Simulation summary

melt-quenched amorphous zirconium barium oxide (Zr<sub>0.86</sub>Ba<sub>0.14</sub>O<sub>1.86</sub>) was studied in r2SCAN+rVV10 (remark: a learned potential made the glass), where its density ρ equals 5.38 g cm⁻³.